DFT results

| Compound | Symmetry | Functional | Maximum integrated spin magnetization within an atomic sphere [Bohr magnetons] |
|---|---|---|---|
| niobium vanadium oxide NbVO4 | #15 | r²SCAN+U | 1.49 |